GGA-PBEsol predicts that an O vacancy in a stack of orthorhombic Hf0.5Zr0.5O2 between TiN(111) electrodes with 5.6 more O per nm² (1.5 Å from the electrode's outer plane at interface 1, at a site bonded to 2 Hf + 3 Ti, 6.3×10¹³ per cm²) (remark: one site in one model; the defect moves or rebonds away from this site; not checked against measurements) has an E$_f$(E$_F$,electrode) relative to molecular O$_2$ of 5.19 eV, a ΔE(O at this site → O interstitial inside the metal electrode), negative if downhill of 6.28 eV, a scavenging energy for moving this site's O into an existing N vacancy in the electrode (negative = favourable) of 0.61 eV and an energy to move O from this site to the nearer interface (negative if favorable) of 0.86 eV.
r²SCAN gives a Ga atom (with a share of the trapped electrons; neighbours O at 1.82, 1.88 and 1.93 Å; nearest metal Ga at 2.35 Å; 4.18 Å from the defect) at interstitial H (charge -1; as a hydroxyl; nearest metals Zn at 2.3 Å, Zn at 2.4 Å, Ga at 2.4 Å, Zn at 2.7 Å and Zn at 2.9 Å) in amorphous multicomponent oxide with In, Ga and Zn cations in a mole ratio of 1:3:6 (remark: not checked against measurements; a learned potential made the glass; metals trap two of the electrons, and in HSE06 such forms are almost never as stable as charge +1; without the cell's charged background, about 0.2 eV higher per unit of positive charge; with the core hole its sign may differ) an initial-state Ga 1s binding energy relative to the average for gallium in the defect-free film of -0.12 eV and an initial-state Ga 1s core-level shift (CLS) from the same atom's binding energy in the pristine structure of -0.15 eV.